We ran r²SCAN, from the Fermi surface on Ta4Co8Ga3Al [Pm-3m] and found that its mean plasma energy ħω_p is 3.20 eV. When B2 HfCo is calculated with r²SCAN, from the Fermi surface, the mean plasma energy ħω_p is 4.70 eV. We ran r²SCAN, from the Fermi surface on Ac$_2$Al$_9$ [No. 63] and found that its mean plasma energy ħω_p is 3.88 eV. We ran r²SCAN, from the Fermi surface on Ta$_2$OsAl$_3$ [No. 194] and found that its mean plasma energy ħω_p is 3.49 eV. When Fe$_4$Co$_3$Pt [No. 166] is calculated with r²SCAN, from the Fermi surface, the mean plasma energy ħω_p is 6.37 eV. We ran r²SCAN+D4, from the Fermi surface on Y$_2$Cu$_2$O$_2$(OH)SeS [No. 166] and found that its mean plasma energy ħω_p is 2.12 eV. We ran r²SCAN, from the Fermi surface on TiFeOs2Al2 [P-3m1] and found that its mean plasma energy ħω_p is 1.80 eV. When WMnIr$_2$ [No. 123] is calculated with r²SCAN, from the Fermi surface, the mean plasma energy ħω_p is 4.86 eV. When WIr$_2$ [No. 63] is calculated with r²SCAN, from the Fermi surface, the mean plasma energy ħω_p is 4.37 eV. We ran r²SCAN, from the Fermi surface on Lu$_2$Ir$_3$Al$_9$ [No. 63] and found that its mean plasma energy ħω_p is 3.45 eV. When B2 LuIr [No. 221] is calculated with r²SCAN, from the Fermi surface, the mean plasma energy ħω_p is 3.96 eV. We ran r²SCAN, from the Fermi surface on ThRu$_3$ [No. 63] and found that its mean plasma energy ħω_p is 3.74 eV. We ran r²SCAN, from the Fermi surface on Hf2OsAl3 [P63/mmc] and found that its mean plasma energy ħω_p is 3.03 eV. When manganese aluminum [No. 141] is calculated with r²SCAN, from the Fermi surface, the mean plasma energy ħω_p is 4.63 eV. We ran r²SCAN, from the Fermi surface on TmHfN2 [R-3m] and found that its mean plasma energy ħω_p is 6.54 eV. We ran r²SCAN, from the Fermi surface on Ta$_2$MnAl$_3$ [No. 166] and found that its mean plasma energy ħω_p is 2.12 eV. When LaNi$_2$Pt$_3$ [No. 191] is calculated with r²SCAN, from the Fermi surface, the mean plasma energy ħω_p is 3.74 eV. When C14 MoBe$_2$ [No. 194] is calculated with r²SCAN, from the Fermi surface, the mean plasma energy ħω_p is 3.79 eV. We ran r²SCAN, from the Fermi surface on C15 LaIr$_2$ and found that its mean plasma energy ħω_p is 2.51 eV. When Ti$_2$GaAl [No. 123] is calculated with r²SCAN, from the Fermi surface, the mean plasma energy ħω_p is 4.87 eV. We ran r²SCAN, from the Fermi surface on HfNi$_3$Cu$_2$ [No. 160] and found that its mean plasma energy ħω_p is 3.34 eV. When PaCo$_2$Si$_2$ [No. 139] is calculated with r²SCAN, from the Fermi surface, the mean plasma energy ħω_p is 3.21 eV. We ran r²SCAN, from the Fermi surface on B2 IrAl and found that its mean plasma energy ħω_p is 4.38 eV.